DFT results

[RPBE ΔSCF on r2SCAN+rVV10 geometries] bare (110)-oriented tungsten surface, C atom (bonded to O and W, and to 3 W of the surface; C-O 1.27 Å, C-W 2.23 Å, C-surface W 2.08 to 2.65 Å) of intact adsorbed W(CO)6, coverage 0.88 × 10¹⁴ cm⁻² (remark: its lab check passed, but had no case like this; partly dissociated, with a bond stretched by over 18%; at best metastable, as a reacted form is lower): C 1s core-level binding energy relative to EF (calibrated against one experimental peak) = 284.97 eV
[PBEsol ΔSCF on r2SCAN+rVV10 geometries] OH-terminated α-Al2O3(0001) with terminal and bridging OH densities of 5.1 and 5.1 nm⁻², respectively, C atom (bonded to H and 2 C; one of 3 alike) of intact adsorbed pyridine, coverage 0.73 × 10¹⁴ cm⁻² (remark: a bond of the surface opens): C 1s BE (vs. E_vac of the adsorbate-free surface, one-point calibration to experiment) = 291.38 eV
[r2SCAN ΔSCF on r2SCAN+rVV10 geometries] amorphous SiO2 with 2.1 OSiMe3 and 2.1 OH per nm², C atom (in C6H10; bonded to 2 C, and to C of the surface) of reacted 3-hexyne (turned into C7H13 (with CH3 from the slab, on Si)), coverage 0.69 per nm² (remark: its lab check passed, but had no case like this; one small patch, and a learned potential made the glass; the surface is metastable, as it has a lower form; other products may be lower): C 1s BE (vs. E_vac of the adsorbate-free surface, one-point calibration to experiment) = 289.23 eV
[r2SCAN ΔSCF on r2SCAN+rVV10 geometries] ZrO2(-111) (monoclinic, clean surface), C atom (in C2H5; bonded to 2 H and C, and to Zr of the surface; C-C 1.53 Å, C-surface Zr 2.39 Å) of the adsorbed product of the step ZnEt* → Zn* + Et* (earlier: ZnEt2 dissociates at its bond to Et), coverage 0.75 × 10¹⁴ cm⁻² (remark: its lab check passed, but had no case like this; the product may have lower forms): C 1s BE (vs. E_vac of the adsorbate-free surface, one-point calibration to experiment) = 288.10 eV